{"formula": "Cd₃Zn₆Se₃AsTe₅", "sg": "P1", "case": "close pair", "xc": "HSE06", "computed widest band gap in the vicinity of the Fermi level [eV]": 1.327, "computed HOMO-LUMO gap [eV]": 0.000}
{"formula": "YbAg2Si2", "sg": "I4/mmm", "case": "Li substituting for Ag, 1 in 10", "xc": "HSE12s", "N(E) within ~0.4 eV of E_F [states/eV per atom]": 0.261}
{"formula": "tolbachite (CuCl₂)", "case": "two-dimensional crystal, 3 layers", "xc": "r2SCAN+D3(BJ)", "largest on-site spin moment [Bohr magnetons]": 0.551}
{"formula": "Y₆Zn₅Sn", "sg": "Immm", "xc": "SevenNet-l3i5 (machine-learned potential)", "bulk modulus K [GPa]": 61}
{"formula": "WMo₂Al", "sg": "P4₂/mmc", "case": "substitutional Ta impurity at the W site, 1 in 8", "xc": "HSE06", "substitution energy [eV]": -0.4}
{"formula": "Sc5SeS5", "sg": "C2/m", "case": "(100) surface, 16.4 Å film", "xc": "GGA-PBEsol", "work function Φ [eV]": 3.6}
{"formula": "(10-10) CaZnO₂ surface", "sg": "P3₁21", "case": "15.7 Å film", "xc": "HSE06", "computed VBM–CBM gap [eV]": 3.7}
{"formula": "Nb₈Ir", "sg": "Fmmm", "xc": "r2SCAN+D3(BJ)-ATM", "N(E) within ~0.4 eV of E_F [states/eV per atom]": 0.822}